We ran DFT-LDA on a P-on-C substitution (P_C) in α-titanium aluminum carbide 312 (P doping level: 25%) and found that its density of electronic states g(E) within roughly 0.4 eV on either side of the Fermi level is 0.495 states/eV per atom. When a F-on-N substitution (F_N) in Ta6CN2 in P-31m (1-in-6 replacement) is calculated with GGA-PBEsol, the density of electronic states g(E) within roughly 0.4 eV on either side of the Fermi level is 0.402 states/eV per atom. When CoAgCuPd in P3m1 is calculated with GGA-PBEsol, the density of electronic states g(E) within roughly 0.4 eV on either side of the Fermi level is 0.810 states/eV per atom, the spin polarisation of the electronic states near the Fermi level is -58.90 % and the maximum spin magnetic moment on a single atom is 1.816 Bohr magnetons. When a neutral Al vacancy (V_Al) (4-fold site) in BaAl4 in I4/mmm (45-atom host supercell) is calculated with PBE+D3(BJ), the density of electronic states g(E) within roughly 0.4 eV on either side of the Fermi level is 0.285 states/eV per atom. We ran SCAN on face-centered cubic ruthenium metal and found that its density of electronic states g(E) within roughly 0.4 eV on either side of the Fermi level is 0.981 states/eV per atom. We ran SCAN on Cs (cesium) in Im-3m and found that its density of electronic states g(E) within roughly 0.4 eV on either side of the Fermi level is 1.155 states/eV per atom. We ran PBE+D3(BJ) on a neutral Ta vacancy (V_Ta) in TaWS4 in P-6m2 (24-atom host supercell) and found that its density of electronic states g(E) within roughly 0.4 eV on either side of the Fermi level is 0.285 states/eV per atom. When Ag on a lattice site (Ag_Ni) in Ni (nickel) in Fm-3m (1-in-27 replacement) is calculated with GGA-PBE, the density of electronic states g(E) within roughly 0.4 eV on either side of the Fermi level is 1.535 states/eV per atom, the spin polarisation of the electronic states near the Fermi level is -69.02 %, the total spin magnetic moment of the cell is 16.49 Bohr magnetons and the maximum spin magnetic moment on a single atom is 0.662 Bohr magnetons. When a neutral Mo-on-Ti antisite (site 3 of 3) in Ti3MoSi4 in Pmmm (under -1.5% of biaxial strain in the (010) plane (on the ordered crystal's own axes), 32-atom cell) is calculated with r²SCAN, the density of electronic states g(E) within roughly 0.4 eV on either side of the Fermi level is 0.563 states/eV per atom. We ran optB86b-vdW on a Cl-on-Te substitution (Cl_Te) (next to 2 Hf and 1 Sn) in HfSnTe4 in Imma (Cl doping level: 6.25%) (remark: doubtful: the k-mesh, or the interpolation on it, may be too coarse) and found that its density of electronic states g(E) within roughly 0.4 eV on either side of the Fermi level is 0.444 states/eV per atom. We ran GGA-PBE on a neutral N vacancy (site 2 of 3) in Hf5N5O2 in C2/m (36-atom cell) and found that its density of electronic states g(E) within roughly 0.4 eV on either side of the Fermi level is 0.140 states/eV per atom. We ran DFT-LDA on neutral Mo on the Ga site (Mo_Ga) in Mo2GaC MAX phase in P63/mmc (32-atom host supercell) and found that its density of electronic states g(E) within roughly 0.4 eV on either side of the Fermi level is 0.635 states/eV per atom. When HfIr3Co2RhAs4 in Amm2 is calculated with r²SCAN, the density of electronic states g(E) within roughly 0.4 eV on either side of the Fermi level is 0.571 states/eV per atom. When a neutral Sn vacancy (6-fold site) in Sn4As3 in R-3m (28-atom cell) is calculated with optB88-vdW, the density of electronic states g(E) within roughly 0.4 eV on either side of the Fermi level is 0.364 states/eV per atom. When a Sb-on-Si substitution (Sb_Si) (next to 5 Pd and 4 Pt) in Pt2Pd4Si3 in Amm2 (Sb doping level: 16.7%) is calculated with optB88-vdW, the density of electronic states g(E) within roughly 0.4 eV on either side of the Fermi level is 0.237 states/eV per atom. We ran GGA-PBE on AgAl3 in P4/mmm ((001) biaxial strain, ε∥ = -1%) and found that its density of electronic states g(E) within roughly 0.4 eV on either side of the Fermi level is 0.318 states/eV per atom. We ran rSCAN on AuHg3S2 in Pmma and found that its density of electronic states g(E) within roughly 0.4 eV on either side of the Fermi level is 0.336 states/eV per atom. When HfZrBr3Cl3 in P31m is calculated with rev-vdW-DF2 (remark: doubtful), the density of electronic states g(E) within roughly 0.4 eV on either side of the Fermi level is 0.284 states/eV per atom. When rhombohedral bismuth in R-3m is calculated with GGA-PBEsol (remark: doubtful), the density of electronic states g(E) within roughly 0.4 eV on either side of the Fermi level is 0.229 states/eV per atom. When a Bi-on-Se substitution (Bi_Se) (site 1 of 4) in TiMoS2Se2 in P3m1 (1-in-12 replacement) is calculated with GFN1-xTB (tight binding), the density of electronic states g(E) within roughly 0.4 eV on either side of the Fermi level is 0.499 states/eV per atom. When Pd6Si2Ge in P3 is calculated with GGA-PBEsol, the density of electronic states g(E) within roughly 0.4 eV on either side of the Fermi level is 0.210 states/eV per atom. When a Ta-on-Ti substitution (Ta_Ti) in B27 titanium monosilicide (Ta doping level: 25%) is calculated with GGA-PBEsol, the density of electronic states g(E) within roughly 0.4 eV on either side of the Fermi level is 0.452 states/eV per atom. We ran SCAN on ordered Ta0.6Nb0.4 in C2/m and found that its density of electronic states g(E) within roughly 0.4 eV on either side of the Fermi level is 1.264 states/eV per atom. We ran DFT-LDA on a Pb-on-Ga substitution (Pb_Ga) in GaAlAsBi in R3m (1-in-7 replacement) and found that its density of electronic states g(E) within roughly 0.4 eV on either side of the Fermi level is 0.143 states/eV per atom. When W6C5 in C2/m is calculated with GGA-PBEsol, the density of electronic states g(E) within roughly 0.4 eV on either side of the Fermi level is 0.342 states/eV per atom, the VRH shear modulus G is 212.5 GPa, the Hill Young's modulus EH is 537.6 GPa, the Poisson's ratio (Voigt–Reuss–Hill average) is 0.265, the longitudinal acoustic velocity (polycrystalline average) is 6.397 km s⁻¹ and the shear sound speed (polycrystalline) is 3.617 km s⁻¹. When TaMoSe4 in P-6m2 is calculated with optB88-vdW, the density of electronic states g(E) within roughly 0.4 eV on either side of the Fermi level is 0.367 states/eV per atom. When RuCo in P3m1 is calculated with GGA-PBEsol, the density of electronic states g(E) within roughly 0.4 eV on either side of the Fermi level is 1.149 states/eV per atom, the spin polarisation of the electronic states near the Fermi level is -3.32 % and the maximum spin magnetic moment on a single atom is 1.433 Bohr magnetons. When Ti2CN in P4/mmm is calculated with AM05, the density of electronic states g(E) within roughly 0.4 eV on either side of the Fermi level is 0.298 states/eV per atom. When ordered Sn0.25Ge0.75 in R3m is calculated with GGA-PBEsol, the density of electronic states g(E) within roughly 0.4 eV on either side of the Fermi level is 0.090 states/eV per atom. We ran r²SCAN on a neutral Si vacancy (V_Si) (site 3 of 4) in SnSi4C3Ge2 in P3m1 (30-atom host supercell) and found that its density of electronic states g(E) within roughly 0.4 eV on either side of the Fermi level is 0.237 states/eV per atom. When neutral Sn on the Cu site (Sn_Cu) (next to 8 Ni and 4 Sn) in Ni3AgCu2Sn2 in Cmmm (32-atom host supercell) is calculated with GGA-PBE, the density of electronic states g(E) within roughly 0.4 eV on either side of the Fermi level is 0.495 states/eV per atom. When ordered Sn0.25Ge0.375Si0.375 in P3m1 is calculated with r²SCAN, the density of electronic states g(E) within roughly 0.4 eV on either side of the Fermi level is 0.044 states/eV per atom.